First-principles data

- Sr6Ir3ZnCd2 (Cm): DFT-PBEsol mean distance from Zn to its 3 nearest neighbours 2.477 Å, mean distance from Cd to its 3 nearest neighbours 2.662 Å